First-principles data

Crystal & System & Theory & Remark & Base-10 logarithm of the ratio of uptake rates on H-passivated Si versus SiO$_2$ at 150 °C \\
\hline
Si(100)-(2×1):H with one H per dimer atom versus amorphous SiO$_2$ with 4.1 OH nm⁻² & initial uptake of tricarbonyl(trimethylenemethane)ruthenium after the inhibitor (dimethylamino)trimethylsilane (100 Pa; a layer with a one-molecule gap in each cell wherever it stays), partial pressure of the precursor: 10 Pa & transition-state theory on r2SCAN+rVV10 (no better than guessing on published processes) & this method missed its lab check on sticking probabilities; first steps on ideal surfaces, not a film's selectivity; one patch of a glass that a learned potential made; the reference surface relaxed to a lower form; the slab has a lower form; this approach missed its lab check on selectivity; uptake on H-terminated Si is rough; uptake on SiO2 is rough & 0.4 \\